crystal & symmetry & system & theory & result \\
\hline
Ni4Au2Sn7 & C2/m & (001) surface, 8.2 Å film & r2SCAN+rVV10 & density of electronic states g(E) within roughly 0.2 eV on either side of the Fermi level 0.576 states/eV per atom \\
Mg2YGa4 & C2/c & (001) surface, 5.7 Å film & HSE06 hybrid DFT & density of electronic states g(E) within roughly 0.2 eV on either side of the Fermi level 0.292 states/eV per atom \\
tetragonal Ga2PdMn & P4/mmm & (110) facet, 5.9 Å thick layer & DFT-LDA & density of electronic states g(E) within roughly 0.2 eV on either side of the Fermi level 0.717 states/eV per atom; electron spin polarization in an energy window around EF -21.84 %; maximum atom-resolved spin moment 3.172 μB \\
rhombohedral Y3Se2 & R-3c & (11-20) facet, 13.7 Å thick layer & r2SCAN meta-GGA & density of electronic states g(E) within roughly 0.2 eV on either side of the Fermi level 0.724 states/eV per atom \\
tetragonal CuNi2Hf & I4/mmm & - & DFT-LDA & density of electronic states g(E) within roughly 0.2 eV on either side of the Fermi level 0.393 states/eV per atom; mean magnitude of the group velocity on the Fermi surface 4.681 10⁵ m/s \\
AlGaZn2La & - & (100) film, t_film ≈ 10 Å, surface ∥ parent {100}_tet & GGA-PBEsol & density of electronic states g(E) within roughly 0.2 eV on either side of the Fermi level 0.582 states/eV per atom \\
BaMgAu & P-62m & (10-10) surface, 7.0 Å film & GGA-PBEsol & density of electronic states g(E) within roughly 0.2 eV on either side of the Fermi level 0.688 states/eV per atom \\
monoclinic In6NiRh5 & P2/m & (001) facet, 6.8 Å thick layer & r2SCAN+rVV10 & density of electronic states g(E) within roughly 0.2 eV on either side of the Fermi level 0.416 states/eV per atom \\